Simulation summary

Within RPBE//rev-vdW-DF2, the reaction CH4* → CH3* + H* on Ru/Si-terminated CsCl-type RuSi(110) precovered with 8.2 CH3 per nm² (supercell area of 0.97 nm²) (remark: the surface itself rearranges; the layer rearranges into a higher form than its reference, and a lower one may exist; the barrier may be too high, as the path starts above the reactants' lowest state) is found to have a reverse activation barrier from the separately adsorbed products of 0.47 eV.